First-principles data

| Compound | Space group | System | Method | Remark | Ionization energy [eV] | experiment |
|---|---|---|---|---|---|---|
| InAl$_2$P$_2$As (100) surface | Imm2 | d$_{slab}$ = 6.0 Å | DFT (PBEsol) | - | 5.41 | - |
| ScInAlN3 | P3m1 | (11-20) surface, 9.4 Å film | DFT (PBEsol) | - | 4.24 | - |
| B2 caesium iodide (110) surface | - | d$_{slab}$ = 9.6 Å | DFT (PBEsol) | - | 4.92 | CsI (Pm-3m): ionisation energy = 6.4 eV (photoemission threshold) |
| beta-gallium monoselenide | - | freestanding sheet, 2-layer slab | PBE+D3(BJ)+SOC | - | 5.46 | GaSe (phase not stated): ionisation energy = 5.4 eV |
| chalcopyrite zinc germanium diarsenide (110) surface | I-42d | d$_{slab}$ = 6.1 Å | DFT (PBEsol) | - | 5.00 | - |
| diamond-cubic germanium (111) surface | - | hydrogen-terminated film, 9.8 Å thick | DFT (PBEsol) | - | 4.47 | - |
| CdInAlS$_4$ | R3m | freestanding sheet, 1 layer thick | r2SCAN+D3(BJ) | doubtful | 5.44 | - |
| θ-aluminum(III) oxide (001) surface | C2/m | d$_{slab}$ = 21.9 Å | PBE+D3 | - | 6.57 | - |
| chalcopyrite cadmium germanium diarsenide (110) surface | - | d$_{slab}$ = 4.2 Å | DFT (PBE) | - | 5.29 | - |
| Ge$_4$Te$_3$Se | - | freestanding sheet | SCAN | - | 4.42 | - |
| Hf4ZrS10 | C2/m | sheet, 1 layer | PBE+D3(BJ) | - | 6.36 | - |
| InAlGaSe2S | - | sheet | DFT (PBEsol) | doubtful | 5.90 | - |
| HfSnO4 | P-421m | (100) surface, 9.7 Å film | DFT (PBE) | - | 7.84 | - |
| SnSeS (110) surface | Imma | d$_{slab}$ = 10.6 Å | DFT-LDA | - | 5.97 | - |
| rhombohedral Bi2Se3 | R-3m | sheet, 2 layers | PBEsol+D3(BJ) | - | 5.61 | - |
| SnGe | P63mc | (10-10) surface, 3.7 Å film, hydrogen-capped | DFT (PBEsol) | - | 4.82 | - |